First-principles data

Crystal  Space group  System  Functional  Remark  Result  experiment
Sr₃SnGe₂F₁₈  R32, rhombohedral  -  GAM  -  ΔE_mix vs. P312 SrSnF₆ and P312 SrGeF₆ -1.476 meV atom⁻¹  -
SrPbSe2  R-3m  (11-20) surface, 6.5 Å film  hybrid DFT (HSE06)  -  computed smallest direct gap 0.971 eV  -
Ti₅RuFe₄  P4/mmm, tetragonal  Ti-site Hf (site 1 of 3), site fraction 1/20  hybrid DFT (HSE06)  -  DOS within ~0.4 eV of EF 0.148 states/eV per atom  -
BaPd₂Al  R-3m, rhombohedral  Al-site Zn, site fraction 1/8  DFT (r2SCAN)  -  DOS within ~0.4 eV of EF 0.418 states/eV per atom  -
AgCd₂AlS₄  Ama2, orthorhombic  -  PET-OMat-S (machine-learned potential)  -  ΔHf -0.65 eV/atom  -
Rb₂CoS₂  Ibam, orthorhombic  S-site P, x_P = 25%  PBEsol+DMFT  not the ground state  largest long-lived d-shell local moment in the paramagnetic state 1.167 μB; maximum instantaneous local moment of a d shell 1.696 μB  -
Cu₇Zn₂  -  slab cut parallel to the (10-10) plane, thickness: approx. 12 Å  OFR2  -  electron work function 4.67 eV  -
TiCo  Pnma, orthorhombic  -  TASK  -  computed bandgap 0.00 eV  TiCo (Pm-3m): band gap 0 eV (a metal, no gap)